We ran r²SCAN+rVV10 on Sc4As2S3 in I4/mmm and found that its mass density is 3.76 g/cc, its decomposition energy (negative if stable) is 136 meV per atom, its cohesive energy is 5.39 eV/atom and its electronic density of states at the Fermi level N(EF) is 0.04 per eV per atom. We ran r²SCAN on NaZnAl₂N₃ in No. 58 and found that its mass density is 3.78 g/cc, its decomposition energy (negative if stable) is 41 meV per atom and its cohesive energy is 4.39 eV/atom. When Nd₂Zr₃N₃ in No. 11 is calculated with r²SCAN, the mass density is 7.17 g/cc, the decomposition energy (negative if stable) is 50 meV per atom and the electronic density of states at the Fermi level N(EF) is 0.49 per eV per atom. When V₆Si₂AsSe₆ in No. 1 is calculated with r²SCAN, the mass density is 5.26 g/cc, the decomposition energy (negative if stable) is 286 meV per atom, the cohesive energy is 4.28 eV/atom and the electronic density of states at the Fermi level N(EF) is 0.36 per eV per atom. When hexagonal tungsten bronze-type aluminium trifluoride is calculated with r²SCAN, the mass density is 2.86 g/cc, the decomposition energy (negative if stable) is 8 meV per atom and the cohesive energy is 5.42 eV/atom. In experiments on AlF3 (R-3c), the cohesive energy is 5.35 eV per atom (heats of formation). In experiments on AlF3 (trigonal, R-3c), the density is 3.1 g/cm³. We ran r²SCAN+D4 on LaTaN₂S in No. 99 and found that its mass density is 7.07 g/cc and its decomposition energy (negative if stable) is 129 meV per atom. We ran r²SCAN on La₂NbAg in No. 51 and found that its mass density is 7.13 g/cc, its decomposition energy (negative if stable) is 258 meV per atom, its cohesive energy is 4.17 eV/atom and its electronic density of states at the Fermi level N(EF) is 0.99 per eV per atom. We ran r²SCAN+rVV10 on MnTe in P-3m1 and found that its mass density is 5.06 g/cc and its cohesive energy is 3.53 eV/atom. Experiment gives MnTe (P63/mmc) a cohesive energy of 585 kJ/mol (heats of formation). Experiment gives MnTe (hexagonal, P63/mmc) a density of 6 g/cm³ (298 K).